In the lab, CdCl2 (R-3m) shows a density of 4.047 g/cm³ (hexagonal, 298 K) and a cohesive energy of 177.6 kcal/mol (298 K). Within r2SCAN+rVV10, CdCl2 in R-3m is found to have a density of 4.11 g/cm³, an energy above competing phases of -123 meV/atom and a cohesive energy of 2.75 eV/atom.

a (111)-oriented Ba6RuTe2 surface in Fm-3m was studied in r2SCAN+rVV10, where its surface energy equals 0.31 J/m2.

Tl2Pb4La4Ti5O21 in P4/m was studied in r²SCAN, where its density equals 7.22 g/cm³, its energy above competing phases equals 154 meV/atom and its cohesive energy equals 5.87 eV/atom.

Within r²SCAN, a (01-12)-oriented Ni2Ga2Al surface in P-3m1 (no spin) is found to have a surface energy of 1.75 J/m2.

Na3AlO3 in C2/m was studied in r²SCAN, where its bulk modulus equals 59 GPa.

Within r²SCAN, Mg2Nb11Ga39O4 in Cmmm is found to have a volume of 15.4 Å³/atom.

Within r²SCAN, TiPd4Zn3 in P21/m is found to have a shear modulus of 57 GPa and a Young's modulus of 152 GPa.

Gd2VO2Se2 in C2/m was studied in r²SCAN, where its density equals 7.21 g/cm³, its energy above competing phases equals 39 meV/atom and its cohesive energy equals 5.99 eV/atom.

LiLaAlPN4 in I-4 was studied in HSE06, where its calculated band gap equals 4.29 eV.

Ta2IrAl3 in Cmcm was studied in r²SCAN, where its volume equals 15.3 Å³/atom.

Within QSGW, Na2PtSe2 in Cmc21 is found to have a least direct gap by QSGW of 3.20 eV.

Ta3V10S24 in Cm was studied in r2SCAN, with faces that a learned potential relaxed and DFT didn't, where its formation energy of a 5 nm particle, from slabs that a learned potential relaxed and DFT didn't equals -1.043 eV per atom.